amorphous PbBaBiOx (Pb:Ba:Bi = 50:40:10)
functional: r²SCAN with HSE06's shift
remark: a learned potential made the glass
theoretical optical band gap E_g from the Tauc plot: 2.52 eV
refractive index at 633 nm: 2.205

amorphous SiAlZnOx (Si:Al:Zn = 59:35:6)
functional: r²SCAN with HSE06's shift
remark: a learned potential made the glass
theoretical optical band gap E_g from the Tauc plot: 5.77 eV
refractive index at 633 nm: 1.560

amorphous Ge32Se63S5
functional: r²SCAN with HSE06's shift
remark: a learned potential made the glass; this method failed a lab check: Tauc gap, between like materials
theoretical optical band gap E_g from the Tauc plot: 1.45 eV

amorphous ZnGaWOx (Zn:Ga:W = 55:34:11)
functional: r²SCAN with HSE06's shift
remark: a learned potential made the glass
theoretical optical band gap E_g from the Tauc plot: 3.48 eV
refractive index at 633 nm: 1.981